Computed values

With PBEsol, we obtain for Si: the Si(001) surface with 3 O added, structure af8ced an energy referenced to the starting point of -0.96 eV.
With PBEsol, we obtain for HfO2: the (−111) surface of monoclinic HfO2 with 4 H added and 1 O removed, structure 9a81ba an energy referenced to the starting point of -2.18 eV.